Calculated properties

* Ag₂In₂TeSe₃ in C2: r2SCAN+D3(BJ) mean electron mass 0.06 m_e
* ordered Mo₀.₅W₀.₅N in P6̄m2, on the lattice of ZrWN2: optB88-vdW density of states within about 0.2 eV of the Fermi level 0.802 states/eV per atom, mean Fermi velocity 4.035 10⁵ m/s
* CuNiGaAl in P4mm: DFT (r2SCAN) phonon-limited resistivity at 300 K 7.4 μΩ cm
* Na₃InI₃Cl₃ in P1: DFT (PBEsol) (remark: doubtful: the cell and its end members may not have kept one structure) energy of mixing from Na3InCl6 and Na3InI6 in the R-3 structure 11.77 meV/atom
* BaAgBiS3 in P21/m: DFT-LDA (remark: doubtful: it includes the strain energy of another functional's geometry) energy of formation -1.11 eV/atom
* Ti₃S₂Te₄ in P3m1: HISS density of states within about 0.2 eV of the Fermi level 0.180 states/eV per atom
* ordered Ga₀.₅In₀.₅Se in R3m: DFT (PBEsol) calculated band gap 0.00 eV
* MgGa3 in Pm-3m: MN12-SX calculated band gap 0.00 eV